Calculated properties

crystal  space group  system  theory  remark  result
BiSb3Se8  P1, no. 1  -  rev-vdW-DF2  -  V/N 29 Å^3/atom
Ba2HgPSb  P21/m  (100) surface, 7.6 Å film  TASK  -  E_vac − E_CBM 1.5 eV
Sc5Ag4Si  P4/mmm, no. 123  -  r2SCAN  -  cell length a 3.414 angstrom; c-axis lattice parameter 16.75 angstrom; mass per unit volume 5.820 g/cm3; mean distance to the closest neighbouring atom 2.925 angstrom; average distance between Si and its 8 nearest neighbours 2.864 angstrom
InSb-IV  Cmcm  Nb substituting for In (site 1 of 2), 1 in 12  SG4  doubtful: a missing or small moment may come from starting with too little spin, or none  mean density of states in a window of roughly ±0.4 eV centred on EF 0.471 states/eV per atom
Fe3Co2Pd  P4/mmm, no. 123  (110) surface plane, film thickness 7.7 Å  HSE06  -  computed band gap 0.0 eV
HfAuCuIn  F-43m, no. 216  -  mTASK  -  mean density of states in a window of roughly ±0.2 eV centred on EF 0.282 states/eV per atom; avg. Fermi velocity vF 8.447 10⁵ m/s
Ag9Cu  C2/m, no. 12  -  EAM (force field)  -  G_VRH 30.85 GPa; polycrystalline Young's modulus (Hill) 84.57 GPa; Poisson's ratio νH in the Hill approximation 0.370; vL (polycrystal) 3.805 km/s; polycrystalline transverse sound velocity 1.726 km/s; θD from the mean sound velocity 227.2 K
Zr2Ru3PdSi3  Amm2  -  PET-OMAD-S (machine-learned potential)  -  G_VRH 83.88 GPa; polycrystalline Young's modulus (Hill) 220.7 GPa; Poisson's ratio νH in the Hill approximation 0.316; vL (polycrystal) 6.086 km/s; polycrystalline transverse sound velocity 3.160 km/s; θD from the mean sound velocity 428.3 K
Ca2Mg2CuSe5  Imm2  -  PET-MAD-S 1.6 (machine-learned potential)  -  highest phonon frequency at q = 0 for the cell used in the calculation 267.8 cm-1
TaNb2WC4  R3m, no. 160  (11-20) surface plane, film thickness 4.7 Å  r2SCAN  -  mean density of states in a window of roughly ±0.2 eV centred on EF 0.542 states/eV per atom
Y4GeSnSe2  I-4m2  -  r2SCAN  -  mean density of states in a window of roughly ±0.4 eV centred on EF 0.176 states/eV per atom
Mg3ZnAl  C2/m, no. 12  (110) surface plane, film thickness 4.2 Å  HSE06  doubtful  mean density of states in a window of roughly ±0.2 eV centred on EF 0.545 states/eV per atom